compound; space group; case; theory; remark; result
monoclinic Mg2Cd2Hg2TeS5; C2, #5; -; MACE-MPA-0 (machine-learned potential); -; lowest optical phonon frequency at Γ (imaginary shown as negative) 12.86 cm^-1
monoclinic Bi3AsS3Te3; Pm, #6; -; HSE06+D3(BJ); -; heat of formation -0.26 eV atom⁻¹
orthorhombic ClF3; Cmc2_1, #36; -; r²SCAN+D3(BJ); doubtful: it relaxed to a cell whose proportions differ from the given one's by over 8%; lowest optical phonon frequency at Γ (imaginary shown as negative) 76.29 cm^-1
rhombohedral ordered In0.4Al0.6N; R-3m, #166; uniaxial strain ε = +2% along [11-20]; DFT-HSE06; -; computed minimum vertical band gap 3.549 eV
rhombohedral InGa2AlP4; R3m, #160; -; PET-MAD-S 1.6 (machine-learned potential); -; heat of formation -0.51 eV atom⁻¹
tetragonal CaTaGe; P4/nmm, #129; -; DFT-r2SCAN; -; "density of states within about 0.2 eV of the Fermi energy 0.472 states/eV per atom; directionally averaged bare plasma frequency 3.398 eV; intraband plasma frequency ωp (E ∥ ab) 4.024 eV; unscreened plasma frequency along c 1.503 eV; direction-averaged resistivity scaling figure of merit (ρ0λ) 21.74 10⁻¹⁶ Ω m²; in-plane ρλ product 16.72 10⁻¹⁶ Ω m²"
monoclinic Al2SnGeSe3S; Cm, #8; -; DFT (LDA); -; volume 22.6 Å^3/atom
CaGa4P4S; R3m; -; DFT (LDA); -; CBM effective mass 0.11 mₑ
Rh2AgSn; Fm-3m; -; DFT-PBEsol; without LO-TO splitting; maximum zone-center phonon frequency (no LO-TO splitting) 203 cm^-1
YCu2Ga3; P6/mmm; -; DFT-HSE06; doubtful: it includes the strain energy of another functional's geometry; heat of formation -0.45 eV atom⁻¹
tetragonal LaMnAs; P4/nmm, #129; -; LDA (VWN); -; computed band gap 0.00 eV
tetragonal Hg2SnSiAs4; I-4, #82; +2% biaxial (001) strain at constant perpendicular cell length; PET-MAD-S 1.6 (machine-learned potential); without LO-TO splitting; maximum zone-center phonon frequency (no LO-TO splitting) 340 cm^-1
4H-SnS2; -; +4.5% biaxial strain parallel to (0001); r²SCAN+D3(BJ); -; "strain energy 41.77 meV per atom; mean in-plane normal stress in the tension-positive convention 6.082 GPa"
trigonal MgCu2Se2; P-3m1, #164; -; DFT (LDA); -; lowest optical phonon frequency at Γ (imaginary shown as negative) 91.85 cm^-1
monoclinic Zr2CoSi2; C2/m, #12; uniaxial strain ε = +0.8% along [010]; DFT-r2SCAN; -; "maximum distance from Co to its first-shell neighbors 2.400 Å; mean transverse strain ε_trans -0.241 %"
isokite (CaMgPO4F); -; shear strain of +3.38% between the [100] and [010] directions; DFT-PBEsol; -; "strain energy 1.085 meV per atom; shear component of the stress tensor 1.334 GPa"